Computed values

Ag2 Al1 Sc1 [No. 225], (110) facet, 9.2 Å thick film
functional: WC
N(E) within ~0.2 eV of E_F: 0.553 states/eV per atom